formula & theory & remark & result \\
\hline
Au(111) on MgTiO3(0001) (ilmenite structure) & r2SCAN+rVV10 with HSE06 band edges & - & n-type Schottky barrier height 3.27 eV \\
La$_2$Si$_2$O$_7$ (001) (P2$_1$/c) contacted by Cr$_3$C$_2$ (001) (Pnma) & r2SCAN+rVV10 with HSE06 band edges & this method failed a lab check: a barrier's change between two metals on one substrate & n-type Schottky barrier height 2.85 eV; p-type Schottky barrier height 4.10 eV \\